DFT results

DFT-PBEsol run on MgAl2Se4 (I-42m) finished: elastic modulus C44 = 20.11 GPa, νH = 0.299
DFT (LDA) run on AgAu2PdCa4 (No. 166), neutral palladium vacancy, 32-atom simulation cell, with respect to the elemental phases (remark: doubtful: it includes the strain energy of another functional's geometry) finished: formation energy E_f = 1.42 eV
DFT (LDA) run on Sn2S2TeSe (Pmc21) finished: average volume per atom = 24.6 Å^3/atom
HSE12s run on Bi3InSe6 (Cmc21), (110) surface, 8.9 Å film finished: ionization energy = 6.01 eV